Calculated properties

transition-state theory on rev-vdW-DF2//r²SCAN+rVV10 gives the reaction Ru(chd)(CO)3 → Ru(chd)(CO)2* + CO* (Ru(chd)(CO)3 = tricarbonyl(1,3-cyclohexadiene)ruthenium) at a full inhibitor layer of 3-hexyne (bound by hexyne → C6H9* + ½ H2; 2.8 per nm²), less one molecule per cell, on bare TiN(100) surface (surface cell area 1.78 nm², p = 10 Pa) (remark: not checked against measurements; from a constrained structure, not a true saddle; with estimated vibrations) an Arrhenius activation energy for reaction from the adsorbed state (250 °C) of 1.06 eV, a log10 of the first-order rate constant for reaction of the adsorbed species, in s⁻¹, at 250 °C of 2.9, a log k_b (base 10, backward reaction, s⁻¹) at 250 °C of 11.2 and a log10 of the site-normalised forward rate (s⁻¹) at 250 °C, reverse step neglected of -5.7.
rev-vdW-DF2//r²SCAN+rVV10 gives the reaction O-H* + Mo(NtBu)2(NMe2)2 → O-Mo(NtBu)2(NMe2)* + HNMe2 (Mo(NtBu)2(NMe2)2 = bis(tert-butylimido)bis(dimethylamido)molybdenum) on amorphous HfO2 with 6.7 OH per nm² (2.39 nm² cell) (remark: not checked against measurements; one patch of a glass that a learned potential made) an energy of the adsorbed products relative to the separated reactants of -1.91 eV, a reaction energy from the separated reactants to the separated products of -1.09 eV and a desorption energy of the gaseous by-product of 0.82 eV.
optB88-vdW//r²SCAN+rVV10 gives the reaction HfCp(NMe2)3 → C11H22HfN3* + H* (by C-H scission; HfCp(NMe2)3 = (cyclopentadienyl)tris(dimethylamido)hafnium) at a full inhibitor layer of butanethiol (bound by BuSH → C4H9S* + ½ H2; 6.1 per nm²), less one molecule per cell, on bare W(110) (1.48 nm² cell) (remark: not checked against measurements; from a constrained structure, not a true saddle; the reference layer relaxed to a lower form) an E_TS relative to the separated reactants of 4.50 eV, an E_a from the adsorbed state of 5.34 eV and a change in transition-state energy due to the inhibitor (inhibited − uninhibited, most favorable site on each) of 7.03 eV.
r²SCAN+rVV10 gives the reaction O-[C3H9Si]* + Mn(iPr-amd)2 → O-Mn(iPr-amd)* + [C3H9Si]iPr-amd (Mn(iPr-amd)2 = bis(N,N'-diisopropylacetamidinato)manganese) at a full inhibitor layer of (dimethylamino)trimethylsilane (bound by SiMe3(NMe2) + H* → SiC3H9* + C2H7N; 2.8 per nm²) on a-SiO2 slab with 4.1 surface OH per nm² (surface cell area 1.45 nm²) (remark: an unconfirmed saddle; one patch of a glass that a learned potential made; the slab has a lower form) a transition-state Si–N distance (reacting atoms) of 2.59 Å, a transition-state Mn–O distance (reacting atoms) of 2.32 Å, a transition-state Si–O distance (reacting atoms) of 1.81 Å, a smaller reactive Mn-N separation at the transition state of 2.11 Å and a TS Mn···N distance, longer reacting contact of 2.36 Å.
transition-state theory on rev-vdW-DF2//r²SCAN+rVV10 predicts that H2O adsorbed on a full inhibitor layer of CF3COOH (bound by CF3COOH → C2O2F3* + ½ H2; 6.3 per nm²) on Ru(0001) (clean surface) (surface cell area 1.57 nm²) (remark: r2SCAN+rVV10 missed its lab check on layers' densities and losses) has an Arrhenius activation energy of molecular desorption at 250 °C of 0.95 eV, a common logarithm of k_des in s⁻¹ for the molecularly adsorbed species leaving intact at 150 °C of 5.9, a common logarithm of k_des in s⁻¹ for the molecularly adsorbed species leaving intact at 250 °C of 8.0, a common logarithm of k_des in s⁻¹ for the molecularly adsorbed species leaving intact at 350 °C of 9.5 and a common logarithm of k_des in s⁻¹ for the molecularly adsorbed species leaving intact at 450 °C of 10.5.
r²SCAN+rVV10 gives the reaction Ru(acac)3 → C15H20O6Ru* + H* (by C-H scission; Ru(acac)3 = tris(acetylacetonato)ruthenium) on Cu(111) (clean surface) (surface cell area 1.48 nm²) (remark: not checked against measurements) an energy of the adsorbed products relative to the separated reactants of -1.27 eV.